DFT results

With PBEsol on r2SCAN geometries, we obtain for substitutional In on the Ni site (In_Ni) in NiSi2 (Fm-3m, #225) (rich limits set by the pure elements or spontaneous vacancies, ignoring other compounds) (remark: not checked against measurements) a solution energy of In under Ni-rich conditions, relative to bulk In of 5.28 eV and a solution energy of In under Si-rich conditions, relative to bulk In of 3.93 eV.
With optB86b-vdW on r2SCAN geometries, we obtain for substitutional Ga on the vanadium site (Ga_V) in VN (P-6m2, #187) (remark: not checked against measurements) a Ga impurity formation energy, referenced to bulk Ga and bulk V of 4.77 eV.
Calculations on substitutional Ru on the Si site (Ru_Si) in Pd2Si (P-62m, #189) (the lowest of the inequivalent sites, rich limits set by the pure elements or spontaneous vacancies, ignoring other compounds) with PBEsol on r2SCAN geometries (remark: not checked against measurements) yield a solution energy of Ru under Pd-rich conditions, relative to bulk Ru of 1.83 eV and a solution energy of Ru under Si-rich conditions, relative to bulk Ru of 4.12 eV.
With PBEsol on r2SCAN geometries, we obtain for an isolated Rh atom dissolved in a-SiOC (9% C, no H) (charge -1, Fermi level at mid-gap, mean over cells' lowest sites) (remark: not checked against measurements; the glass is a bond-switching model) a solution energy referenced to bulk Rh of 3.12 eV and an incorporation energy relative to an isolated Rh atom of -3.56 eV.
With r2SCAN+rVV10 on r2SCAN geometries, we obtain for a single interstitial Pt atom in a-Si2N2O (charge -1, Fermi level at mid-gap, mean over cells' lowest sites) (remark: not checked against measurements; a learned potential made the glass) a solution energy referenced to bulk Pt of 2.16 eV and an incorporation energy relative to an isolated Pt atom of -3.95 eV.
With r2SCAN, we obtain for substitutional Ge on the Nb site (Ge_Nb) in NbC (Fm-3m, #225) (rich limits set by the pure elements or spontaneous vacancies, ignoring other compounds) (remark: not checked against measurements) a solution energy of Ge under Nb-rich conditions, relative to bulk Ge of 3.47 eV and a solution energy of Ge under C-rich conditions, relative to bulk Ge of 3.41 eV.
Calculations on Cr at a substitutional site (Cr_Ta) in Ta (Im-3m, #229) with r2SCAN (remark: not checked against measurements) yield a solution energy of Cr relative to bulk Cr of 0.65 eV.
With RPBE on rescaled r2SCAN geometries, we obtain for the V_Rh–I complex in RhSi (Pnma, #62) (I next to 5 Rh and 5 Si, one Si atom moved from its own site to a site of Rh, including the vacancy's formation, I taken from HI with release of H2, removed Rh referred to the pure element) (remark: not checked against measurements) an E_sol (no ZPE) of 6.14 eV and a solution energy including r2SCAN zero-point energy of 6.16 eV.
Calculations on interstitial F (F_i) in TiC (Fm-3m, #225) (most stable site, F takes a site of C and pushes that atom out, F next to 6 Ti and 1 C, host C displaced off the lattice sites, F taken from F2 gas) with r2SCAN (remark: not checked against measurements) yield an E_sol (no ZPE) of -0.91 eV and a ZPE-corrected solution energy of -0.88 eV.
With PBEsol on r2SCAN geometries, we obtain for substitutional Re on the Si site (Re_Si) in TaSi2 (P6222, #180) (remark: not checked against measurements) a Re impurity formation energy, referenced to bulk Re and bulk Si of 2.46 eV.
With RPBE on r2SCAN geometries, we obtain for a single interstitial V atom in a-Ni60Nb40 (relaxed from the largest voids, mean over sites) (remark: not checked against measurements; a learned potential made the glass) a solution energy referenced to bulk V of 0.61 eV and a solution energy at the easiest hop's saddle against bulk V of 1.78 eV.
Calculations on substitutional W on the Ti site (W_Ti) in Ti2AlC (P63/mmc, #194) with RPBE on r2SCAN geometries (remark: not checked against measurements) yield a W impurity formation energy, referenced to bulk W and bulk Ti of 0.65 eV.
With r2SCAN, we obtain for interstitial Br (Br_i) in IrSi (Pnma, #62) (most stable site, Br takes a site of Si and pushes that atom out, Br next to 6 Ir and 3 Si, host Si displaced off the lattice sites, Br taken from Br2 gas) (remark: not checked against measurements; the lowest interstitial has a host atom off its site, which may take a high barrier to reach; the small cell strains the interstitial, raising its energy) an E_sol (no ZPE) of 5.82 eV and a ZPE-corrected solution energy of 5.84 eV.
Calculations on substitutional Rh on the Ti site (Rh_Ti) in TiAl3 (I4/mmm, #139) with optB86b-vdW on r2SCAN geometries (remark: not checked against measurements) yield a Rh impurity formation energy, referenced to bulk Rh and bulk Ti of -0.09 eV.
Calculations on a single interstitial Li atom in a-Cu50Zr50 (relaxed from the largest voids, mean over sites) with RPBE on r2SCAN geometries (remark: not checked against measurements; a learned potential made the glass) yield a solution energy referenced to bulk Li of 0.69 eV and a solution energy at the easiest hop's saddle against bulk Li of 1.26 eV.
Calculations on the V_C–Ar complex in TaC (Fm-3m, #225) (Ar next to 6 Ta and 12 C, including the vacancy's formation, Ar taken from Ar gas, removed C referred to the pure element) with r2SCAN (remark: not checked against measurements) yield an E_sol (no ZPE) of 9.77 eV and a ZPE-corrected solution energy of 9.82 eV.
With optB86b-vdW on r2SCAN geometries, we obtain for Y on Nb's site in Nb (Im-3m) (remark: not checked against measurements) a solution energy of Y relative to bulk Y of 1.44 eV.
With RPBE on r2SCAN geometries, we obtain for substitutional Ca on the Ti site (Ca_Ti) in Ti2AlN (P63/mmc, #194) (remark: not checked against measurements) a Ca impurity formation energy, referenced to bulk Ca and bulk Ti of 2.56 eV.
Calculations on substitutional Cu on the Si site (Cu_Si) in TiSi (Pnma, #62) with optB86b-vdW on r2SCAN geometries (remark: not checked against measurements) yield a Cu impurity formation energy, referenced to bulk Cu and bulk Si of 1.28 eV.
With RPBE on r2SCAN geometries, we obtain for a single interstitial Zn atom in a-Ni50Ta50 (relaxed from the largest voids, mean over sites) (remark: not checked against measurements; a learned potential made the glass) a solution energy referenced to bulk Zn of 0.75 eV and a solution energy at the easiest hop's saddle against bulk Zn of 1.84 eV.
Calculations on one Kr atom in organosilicate glass (SiCOH) with one methyl group to each Si (modelled as Si22C22O33H66) (at one cell's lowest site, centred 2.64 Å from the nearest atom of the undisturbed glass, closest contact Kr to H 2.80 Å) with r2SCAN on r2SCAN+rVV10 geometries (remark: not checked against measurements; the glass is a bond-switching model) yield an insertion energy (from the gas phase, negative when bound) of 0.02 eV.
With r2SCAN, we obtain for a single interstitial Pd atom in a-Ta39Al14N47 (relaxed from the largest voids, mean over sites) (remark: not checked against measurements; a learned potential made the glass) a solution energy referenced to bulk Pd of 0.93 eV.
Calculations on substitutional Ir on the Al site (Ir_Al) in AuAl2 (Fm-3m, #225) with RPBE on r2SCAN geometries (remark: not checked against measurements) yield an Ir impurity formation energy, referenced to bulk Ir and bulk Al of 1.45 eV.
Calculations on interstitial Cd in Ta2AlC (P63/mmc) with RPBE on r2SCAN geometries (remark: not checked against measurements; it pushes an atom of Al off its site) yield a solution energy of Cd relative to bulk Cd of 3.18 eV.